{"formula": "Na2ZrBr6", "sg": "Fm-3m", "xc": "r²SCAN+D3(BJ)", "average volume per atom [Å^3/atom]": 31}
{"formula": "tetragonal Y2LiSb4", "sg": "P-4m2, #115", "xc": "PET-OMAD-S (machine-learned potential)", "lowest ω_opt(Γ) (< 0 if imaginary) [cm⁻¹]": 60.12}
{"formula": "tetragonal ordered Cd0.2Zn0.8O", "sg": "I4/mmm, #139", "xc": "GGA-PBEsol", "formation enthalpy [eV per atom]": -1.2}
{"formula": "tetragonal TiNbWAl", "sg": "P4mm, #99", "case": "under an applied pressure of 7.5 GPa", "xc": "HSE", "average volume per atom [Å^3/atom]": 16}
{"formula": "hexagonal potassium peroxide (KO)", "sg": "P63/mmc, #194", "xc": "HSE", "calculated minimum vertical band gap [eV]": 4.239}
{"formula": "cubic Co3PtSi8", "sg": "Pm-3m, #221", "xc": "GGA-PBEsol", "bulk elastic modulus [GPa]": 180}
{"formula": "cubic Cs2NaCdF6", "sg": "Fm-3m, #225", "case": "+2.4% (001) biaxial strain", "xc": "HSE", "lowest ω_opt(Γ) (< 0 if imaginary) [cm⁻¹]": 63.93}
{"formula": "triclinic KGaGeSeS3", "sg": "P1, #1", "xc": "GGA-PBEsol", "lowest ω_opt(Γ) (< 0 if imaginary) [cm⁻¹]": 50.32}
{"formula": "rhombohedral AuTaO3", "sg": "R-3c, #167", "xc": "N12", "lowest ω_opt(Γ) (< 0 if imaginary) [cm⁻¹]": -75.83}
{"formula": "rhombohedral Y2LuAlS6", "sg": "R3, #146", "xc": "HSE", "electron effective mass [m₀]": 0.98}
{"formula": "In2GaAl2As5", "sg": "I-4m2", "xc": "LDA", "calculated band gap [eV]": 0.3}
{"formula": "A15 V3Ge", "xc": "PET-OMAD-S (machine-learned potential)", "lowest ω_opt(Γ) (< 0 if imaginary) [cm⁻¹]": 136.6}
{"formula": "hexagonal Ta4GeC2P", "sg": "P-6m2, #187", "xc": "GGA-PBEsol", "second-order elastic constant C33 [GPa]": 366.2, "second-order elastic constant C44 [GPa]": 211.1, "νH": 0.267, "longitudinal wave speed cL in a polycrystal [km/s]": 5.672, "vt (polycrystal) [km/s]": 3.198, "Debye temperature ΘD from the average sound velocity [K]": 443.9}
{"formula": "trigonal Ta2Nb3TiC6", "sg": "P3m1, #156", "xc": "MACE-MPA-0 (machine-learned potential)", "formation enthalpy [eV per atom]": -0.6}
{"formula": "tetragonal CoPt2Cu", "sg": "P4/mmm, #123", "xc": "HSE12s", "magnetic moment [μ_B/atom]": 0.7}
{"formula": "Mg6AlIn", "sg": "P4/mmm", "xc": "PET-OMat-S (machine-learned potential)", "second-order elastic constant C44 [GPa]": 21.95, "νH": 0.308, "longitudinal wave speed cL in a polycrystal [km/s]": 4.816, "vt (polycrystal) [km/s]": 2.535, "Debye temperature ΘD from the average sound velocity [K]": 302.0}
{"formula": "tetragonal LaHfRh2", "sg": "P4/mmm, #123", "xc": "GGA-PBEsol", "direction-averaged resistivity scaling figure of merit (ρ0λ) [10⁻¹⁶ Ω m²]": 10.54, "resistivity–mean free path product in the basal plane [10⁻¹⁶ Ω m²]": 10.57, "ρλ figure of merit for c-axis transport [10⁻¹⁶ Ω m²]": 10.47, "νH": 0.386, "longitudinal wave speed cL in a polycrystal [km/s]": 3.948, "vt (polycrystal) [km/s]": 1.698}
{"formula": "orthorhombic Sc4Se3SCl4", "sg": "Fmm2, #42", "xc": "rVV10", "remark": "doubtful", "electron effective mass [m₀]": 1.77}
{"formula": "Hg4Se3Te", "sg": "Amm2", "xc": "HSE12s", "calculated band gap [eV]": 0.0}
{"formula": "rhombohedral Ga5Al2SbAs6", "sg": "R3m, #160", "xc": "evGW0@r²SCAN", "calculated band gap [eV]": 0.9}
{"formula": "rhombohedral ordered Cd0.5Hg0.5Se", "sg": "R3m, #160", "xc": "HISS", "average volume per atom [Å^3/atom]": 29}
{"formula": "hexagonal BaCd5", "sg": "P6/mmm, #191", "xc": "HSE", "remark": "without LO-TO splitting", "highest Γ-point phonon frequency [cm⁻¹]": 146}
{"formula": "RbKCd2Sb2", "sg": "P-3m1", "xc": "PET-OMAD-S (machine-learned potential)", "remark": "without LO-TO splitting", "highest Γ-point phonon frequency [cm⁻¹]": 167}
{"formula": "rhombohedral NiCoO2", "sg": "R-3m, #166", "case": "+3.6% (0001) biaxial strain, out-of-plane dimension fixed", "xc": "GGA-PBEsol", "remark": "without LO-TO splitting", "highest Γ-point phonon frequency [cm⁻¹]": 673}